First-principles data

formula  space group  system  functional  remark  greatest distance moved by any host atom [Å]
intermetallic Mg3Y3IrPt2  P31m  neutral N at an interstitial site, periodic cell with 27 atoms  r²SCAN  -  0.217
strontium molybdenum aluminum oxide Sr4MoAlO8  Cmmm  neutral O-site vacancy (next to 1 Al), periodic cell with 28 atoms  r²SCAN  -  0.301
intermetallic BaMg9Al3  P-1  neutral Mg self-interstitial, periodic cell with 26 atoms  r²SCAN  -  2.062
Sr2AuAl7  P4mm  neutral Sr interstitial, 40-atom cell  r²SCAN  -  1.465
Fr3As  P63/mmc  neutral O interstitial, 24-atom cell  r²SCAN  -  0.440
TiSn2PtS8  P2/m  neutral Pt interstitial, 24-atom cell  r2SCAN+D3(BJ)  -  0.524
magnesium mercury telluride MgHg2Te3  P3m1  neutral Te-site vacancy (site 1 of 6), periodic cell with 48 atoms  r²SCAN  -  3.539
Ga9NAs8  P31m  neutral As-on-Ga antisite (site 1 of 4), 36-atom cell  r²SCAN  -  0.560
InGa2B2As5  Cm  neutral In interstitial, 30-atom cell  r²SCAN  -  2.028
CsH2N  P1  neutral H self-interstitial, periodic cell with 52 atoms  r²SCAN  -  2.632
intermetallic Ba4Sr5Ir  I4/mmm  neutral Ir self-interstitial, periodic cell with 30 atoms  r²SCAN  -  0.242
MgZn2Te3  I-4m2  neutral F interstitial, 30-atom cell  r²SCAN  -  0.520
calcium tin antimonide CaSn2Sb  P4/mmm  neutral Sn self-interstitial, periodic cell with 32 atoms  r²SCAN  -  1.514
double perovskite RuLa2LiO6  -  neutral H at an interstitial site, periodic cell with 40 atoms  r²SCAN  not the ground state  0.323
AgCsPSe3  P21/c  neutral Se-site vacancy (site 3 of 3), periodic cell with 24 atoms  r²SCAN  -  0.745
potassium sodium iridium chloride K2NaIrCl6  I4/m  neutral H at an interstitial site, periodic cell with 30 atoms  r²SCAN  -  0.908
ZrTi3O8  P-4m2  neutral Ti interstitial, 48-atom cell  r²SCAN  -  0.549
intermetallic NbWCo4  P-3m1  neutral O at an interstitial site, periodic cell with 36 atoms  r²SCAN  -  0.334
cesium sodium carbide CsNaC2  Pbcm  neutral H at an interstitial site, periodic cell with 32 atoms  r²SCAN  -  0.206
intermetallic Sr2Ir3CuGa4  P-4m2  neutral H at an interstitial site, periodic cell with 30 atoms  r²SCAN  -  0.125
Cs2Cd2AsBi  P4mm  neutral Cs self-interstitial, periodic cell with 24 atoms  r²SCAN  -  0.613
Cd6SSe3Te2  Cm  neutral F interstitial, 24-atom cell  r²SCAN  -  0.266
cesium potassium chromium bromide Cs2KCrBr6  Fm-3m  neutral Br-site vacancy, periodic cell with 30 atoms  GGA-PBEsol  -  0.376
cesium rubidium iron fluoride Cs2RbFeF6  Fm-3m  neutral Rb self-interstitial, periodic cell with 30 atoms  r²SCAN  -  0.661